Simulation summary

r2SCAN+SOC gives In_Ga in Ga4GeSb2Te (space group I-42m, #121) (1 out of 16) (remark: doubtful: it includes the strain energy of another functional's geometry) a ΔE_sub of 0.10 eV.
DFT-r2SCAN gives a ZnGaAsS(11-20) slab (space group R3m, #160) (5.9 Å thick layer) an EA of 4.28 eV.
BEEF-vdW gives Pb_Ga in In5Ga3As8 (space group R3, #146) (1 out of 6) (remark: doubtful: it includes the strain energy of another functional's geometry) a ΔE_sub of 0.69 eV.
rMS-RPBEl gives a Mg2Pt(101) slab (space group I4/mcm, #140) (10.5 Å thick layer) (remark: doubtful) a density of electronic states g(E) within roughly 0.2 eV on either side of the Fermi level of 0.396 states/eV per atom.
HISS predicts that Ir3Rh5 (space group P4/mmm, #123) has a density of electronic states g(E) within roughly 0.2 eV on either side of the Fermi level of 0.776 states/eV per atom.
DFT-r2SCAN gives Mo substituting for Ti (site 1 of 3) in HfTi3C2N2 (space group P4mm) (1 in 12) a ΔE_sub of 3.13 eV.
PET-OMat-S (machine-learned potential) predicts that a Cs2TcBr6(110) slab (space group Fm-3m, #225) (11.1 Å thick layer) has a surface formation energy of 0.06 J m-2.
PET-OMat-S (machine-learned potential) predicts that CoNi4Ag3 (space group Cmmm, #65) (remark: doubtful: the cell and its end members may not have kept one structure) has an energy of mixing ΔE_mix (reference states: Ni5Ag3 and Co5Ag3, both in space group Cmmm) of -6.172 meV per atom.
DFT-r2SCAN gives a neutral Sb vacancy (site 1 of 2) in GaAlSb2 (space group C222) (24-atom cell, from the pure elements) a formation energy of 3.52 eV.
DFT-PBEsol gives La4As2TeS (space group Imma, #74) a density of electronic states g(E) within roughly 0.4 eV on either side of the Fermi level of 0.408 states/eV per atom, a Hill-averaged shear modulus GH of 38.82 GPa, a Young's modulus (Voigt–Reuss–Hill average) of 98.69 GPa, a Poisson's ratio νH in the Hill approximation of 0.271, a polycrystalline longitudinal elastic wave velocity vl of 4.437 km s⁻¹ and a S-wave velocity of the polycrystalline material of 2.487 km s⁻¹.
DFT (LDA) gives Sc substituting for Ir in Ba2IrO4 (space group I4/mmm) (1 in 5) (remark: doubtful: it includes the strain energy of another functional's geometry) a ΔE_sub of -8.50 eV.
DFT-HSE06 predicts that Ru2CuCo2 (space group Cm) has a net spin moment of 1.30 Bohr magnetons per atom.
AM05 gives Zr3N2 (space group Immm, #71) a density of electronic states g(E) within roughly 0.4 eV on either side of the Fermi level of 0.432 states/eV per atom.
DFT-PBEsol gives Pd7SnP2 (space group Fmmm) (remark: doubtful: it relaxed to a cell whose proportions differ from the given one's by over 8%) a softest optical mode frequency at q = 0 (negative if unstable) of 65.85 cm^-1.
HISS predicts that the (110) surface of MgSO4 (space group I41/amd) (11.6 Å film) (remark: doubtful: it includes the strain energy of another functional's geometry) has a surface formation energy of 0.46 J m-2.
DFT-HSE06 gives Si_Mg^{0} in Mg6SiO8 (space group Fm-3m, #225) (simulation box of 60 atoms) a calculated max. energy gap near EF of 3.824 eV and a calculated energy separation between the highest filled and lowest empty states of 3.063 eV.
EV93 predicts that Li6AsPS2Se6 (space group Cm) has a calculated band-gap energy of 1.95 eV.
DFT-r2SCAN gives Pt_Fe in γ-iron (1 out of 27) a ΔE_sub of -0.85 eV.
DFT-PBEsol predicts that F_i^{0} in NaGaGeO4 (space group I-4, #82) (supercell size: 35 atoms, reference: pure elements) has a formation energy of -0.09 eV.
vdW-DF2 gives an Au5Zn2(001) slab (space group C2/c, #15) (7.3 Å thick layer) (remark: doubtful) a density of electronic states g(E) within roughly 0.2 eV on either side of the Fermi level of 0.285 states/eV per atom.
DFT-PBEsol predicts that a CoCu2(111) slab (space group Fm-3m, #225) (6.3 Å thick layer) has a density of electronic states g(E) within roughly 0.2 eV on either side of the Fermi level of 1.928 states/eV per atom, a degree of spin polarisation around EF of -80.42 % and a largest on-site spin moment of 1.677 μB.
HSE03 gives a MgZn2SSe2(100) slab (space group I-4m2, #119) (9.9 Å thick layer) an EA of 3.44 eV.
TPSS gives YAlN2 (space group P4/mmm, #123) a calculated band-gap energy of 0.78 eV.
SOGGA gives Se_i^{0} in Ta3MoS6Se2 (space group Imm2, #44) (simulation box of 24 atoms) a density of electronic states g(E) within roughly 0.4 eV on either side of the Fermi level of 0.348 states/eV per atom.